formula  space group  case  functional  remark  result
T′-La2CuO4  I4/mmm  (100) surface, 9.9 Å film  r2SCAN meta-GGA  -  density of states within about 0.2 eV of the Fermi level 0.121 states/eV per atom
TiNbGe4  F222  -  DFT (PBEsol)  -  density of states within about 0.2 eV of the Fermi level 0.340 states/eV per atom
FeB-type titanium monosilicide  -  -  PW91  -  density of states within about 0.2 eV of the Fermi level 0.311 states/eV per atom
PtNiGe  Pmmn  (100) surface, 5.6 Å film  r2SCAN meta-GGA  -  density of states within about 0.2 eV of the Fermi level 0.556 states/eV per atom
LiNiSSe(112̄0) surface  P3m1, No. 156  thickness t = 5.2 Å  DFT (PBEsol)  -  density of states within about 0.2 eV of the Fermi level 0.703 states/eV per atom
ordered Ta₀.₅Nb₀.₅N(112̄0) surface  P6̄m2, No. 187  thickness t = 7.4 Å  DFT (PBE)  -  density of states within about 0.2 eV of the Fermi level 0.545 states/eV per atom
epsilon-tricopper antimonide(100) surface  Pmmn, No. 59  thickness t = 6.4 Å  r2SCAN meta-GGA  -  density of states within about 0.2 eV of the Fermi level 0.237 states/eV per atom
cubic cobalt diselenide(001) surface  -  thickness t = 8.8 Å  r2SCAN meta-GGA  -  density of states within about 0.2 eV of the Fermi level 0.271 states/eV per atom; spin polarisation near the Fermi level 99.96 %; largest spin moment on one atom 1.123 μB
CoNi₂Si₆(001) surface  Immm, No. 71  thickness t = 11.4 Å  r2SCAN meta-GGA  -  density of states within about 0.2 eV of the Fermi level 0.203 states/eV per atom
PtCuAl₄(100) surface  I422, No. 97  thickness t = 12.2 Å  DFT (PBEsol)  -  density of states within about 0.2 eV of the Fermi level 0.408 states/eV per atom
AuGa  -  (001) slab, roughly 13 Å in thickness, outermost Ga sites occupied by Sn  RPBE  -  density of states within about 0.2 eV of the Fermi level 0.485 states/eV per atom
niccolite (nickel arsenide)  -  -  DFT (PBEsol)  -  density of states within about 0.2 eV of the Fermi level 0.555 states/eV per atom; mean Fermi velocity 5.843 10⁵ m/s
VWSi4  Cmmm  -  PBE+rVV10L  -  density of states within about 0.2 eV of the Fermi level 0.326 states/eV per atom
Fe₃Co(100) surface  Pmma, No. 51  thickness t = 4.0 Å  DFT (PBEsol)  -  density of states within about 0.2 eV of the Fermi level 1.085 states/eV per atom; spin polarisation near the Fermi level -50.38 %; largest spin moment on one atom 2.703 μB
fcc cobalt  -  -  DFT (PBE)  doubtful  density of states within about 0.2 eV of the Fermi level 2.269 states/eV per atom; mean Fermi velocity 3.027 10⁵ m/s
L12 MgAg₃(111) surface  Pm3̄m, No. 221  thickness t = 7.1 Å  DFT-LDA  -  density of states within about 0.2 eV of the Fermi level 0.456 states/eV per atom
TaW3Si8  Cmmm  (010) surface, 7.9 Å film  DFT (PBE)  -  density of states within about 0.2 eV of the Fermi level 0.599 states/eV per atom
silver (Ag)  Fm3̄m, No. 225  (111) facet, thickness t = 9.6 Å  DFT (PBEsol)  -  density of states within about 0.2 eV of the Fermi level 0.310 states/eV per atom
tetragonal Ba122(101) surface  -  thickness t = 3.8 Å  DFT (PBE)  doubtful  density of states within about 0.2 eV of the Fermi level 0.972 states/eV per atom
Fe2RhCo  Cmcm  (001) surface, 6.2 Å film  DFT (PBE)  -  density of states within about 0.2 eV of the Fermi level 0.730 states/eV per atom; spin polarisation near the Fermi level -67.45 %; largest spin moment on one atom 3.057 μB
Co₃Pd(100) surface  Imm2, No. 44  thickness t = 7.7 Å  DFT (PBE)  -  density of states within about 0.2 eV of the Fermi level 1.065 states/eV per atom; spin polarisation near the Fermi level -81.09 %; largest spin moment on one atom 1.991 μB
AuCd-type MoIr  -  -  DFT (PBE)  -  density of states within about 0.2 eV of the Fermi level 0.691 states/eV per atom; mean Fermi velocity 5.365 10⁵ m/s
KMnFeAs₂(110) surface  Cmme, No. 67  thickness t = 4.9 Å  DFT-LDA  -  density of states within about 0.2 eV of the Fermi level 0.774 states/eV per atom; spin polarisation near the Fermi level -29.10 %; largest spin moment on one atom 2.555 μB
TaNbAsP(100) surface  Imm2, No. 44  thickness t = 5.0 Å  DFT-LDA  -  density of states within about 0.2 eV of the Fermi level 0.810 states/eV per atom